Simulation summary

Formula	Symmetry	System	Theory	Remark	Result
Bi-doped polar orthorhombic ZrO$_{2}$ (Pca2₁) with Bi on 6.25% of cation sites and charge-compensating vacancies on 1.56% of O sites	-	no applied stress, random alloy modelled by one Zr$_{30}$Bi$_{2}$O$_{63}$ SQS, single-domain, axis convention: 1 the longest axis, 3 parallel to P on the fluorite-referenced branch	r²SCAN	not checked against measurements	elastic stiffness coefficient c11 (Voigt notation) 319 GPa; elastic stiffness coefficient c22 (Voigt notation) 352 GPa; elastic stiffness coefficient c33 (Voigt notation) 355 GPa; elastic stiffness coefficient c23 (Voigt notation) 120 GPa; elastic stiffness coefficient c13 (Voigt notation) 96 GPa; elastic stiffness coefficient c12 (Voigt notation) 122 GPa
Pd at the coincidence interface of Cu(111) with Si-terminated 3C-SiC(111)	-	most stable site, one solute atom per 0.72 nm², matched at 13:9 surface cells, rotated by 13.9°, SiC strained by -1.4% and -1.4%	r²SCAN	an idealized interface, with no sites tried inside the SiC	nearest Si neighbour distance from the Pd solute 2.33 Å; nearest Cu neighbour distance from the Pd solute 2.56 Å; Bader charge of the Pd solute -0.76 e; Hirshfeld spin moment of the Pd solute 0.00 μ_B; Voronoi cell volume of the Pd solute 12.6 Å^3
amorphous SiO$_{2}$ surface with a coverage of 4.1 OH/nm²	-	etch step (*O)3SiF + H2O(g) + H2O(g) → (*O)2SiF(OH) + *OH + H2O(g) (H2O breaking the Si-O back bond, with a second H2O as the proton's relay), Si site with initial bond lengths Si-F 1.58 Å and Si-O 1.60, 1.61, 1.63 Å, breaking the 1.61 Å bond, 1.45 nm² cell	RPBE//r2SCAN+rVV10	not checked against measurements; one patch of a glass that a learned potential made; one site of one small amorphous model; the reference surface relaxed to a lower form; the surface is metastable, as it has a lower form	energy change on co-adsorbing the two unreacted molecules (negative means bound) -0.44 eV
CH3CH(CH)NC(CH3)NCH(CH3)CH3 adsorbed on Al/Co-terminated CoAl(110)	-	-	r2SCAN+rVV10//rev-vdW-DF2	the same calculation in rev-vdW-DF2 missed its lab check; the program warned about an electronic state; the slab's lower magnetic state isn't used	energy of formation from CH$_{4}$(g), NH$_{3}$(g) and H$_{2}$(g) 6.40 eV
NH$_{2}$/NH-terminated β-Si$_{3}$N$_{4}$(0001) with 6.0 NH$_{2}$ nm⁻² and 6.0 NH nm⁻²	-	C atom (in C6H18HfN3; bonded to 3 H and C; one of 2 alike) of the adsorbed product of the step N-Hf(NEtMe)3* + NH3 → N-Hf(NH2)(NEtMe)2* + HNEtMe (earlier: Hf(NEtMe)4 binds at N-H and loses NEtMe as HNEtMe), adsorbate coverage of 0.67 per nm²	HSE06 ΔSCF on r2SCAN+rVV10 geometries	not checked against measurements; the product may have lower forms	BE(C 1s) − BE(C 1s of C bonded to 3 H and one C in Hf(NEtMe)4 gas) -1.61 eV
PbS	Fm$\bar{3}$m	1/2[1$\bar{1}$0](111) slip	LDA on r2SCAN geometries	not checked against measurements; the crystal is soft or unstable, so it depends on the cell's height	unstable stacking fault energy γ$_{usf}$ with relaxation only normal to the slip plane 694 mJ/m²
an antiparallel bilayer of ZrS2 on GaSe sliding from AbbA BaC to AbbA CbA stacking	-	sites lettered from the bottom, anions in capitals, strained to a common lattice	rev-vdW-DF2	not checked against measurements	in-plane lattice constant 3.720 Å; electrostatic potential step change (top − bottom, in vacuum) -5.8 mV; switchable 2D polarization (half the absolute change in out-of-plane dipole moment per unit area) 0.026 pC/m
gas-phase reaction ZnCl(StBu) → ZnCl(SH) + Me2C=CH2	-	-	r2SCAN-D4//PBE0-D3(BJ)	not checked against measurements	ΔrH(298 K) 70.9 kJ/mol
one additional Na atom in normal-density a-SiO$_{2}$ (bond-switching model)	-	Fermi level in the centre of the gap	PBEsol on r2SCAN geometries	not checked against measurements; the glass is a bond-switching model	most stable charge state 1 e
polar orthorhombic (Pca21) HfO2 with Ta on 12.5% of the cation sites and compensating vacancies on 3.12% of the cation sites	-	stress-free, one quasi-random Hf27Ta4O64 cell, single domain, axis 1 the long one and 3 along the polarization as counted from fluorite	DFT-LDA	not checked against measurements	e$_{33}$ -1.66 C m⁻²; e$_{31}$ -1.49 C m⁻²; e$_{32}$ -1.66 C m⁻²; e$_{15}$ -0.11 C m⁻²; e$_{24}$ 0.57 C m⁻²
HNEt2 adsorbed on bare Cu(111)	-	coverage 1.14 per nm², intact	r2SCAN+rVV10	-	shortest adsorbate–surface N–Cu distance 2.13 Å; largest change in C–N bond distance upon adsorption 0.030 Å; largest change in C–H bond distance upon adsorption -0.013 Å
AlN	P63mc	cleavage through a sheet of P on N sites in the (10-10) plane, wurtzite structure, 1.62 P per nm² or 1 per 4 primitive cells of the plane, neutral cell, cut between atomic planes 1.79 Å apart, with Al and N outermost on both sides	PBEsol on rescaled r2SCAN geometries	not checked against measurements	W$_{sep}$(with P) − W$_{sep}$(pure) per P atom for rigid cleavage -1.68 eV; peak cohesive stress in unrelaxed cleavage, approximated by the stress at r2SCAN's peak-stress opening 39.8 GPa; estimated change in peak cohesive stress (σ$_{max}$ − σ$_{max}$,pure)/σ$_{max}$,pure at the r2SCAN peak-traction opening -5.5 %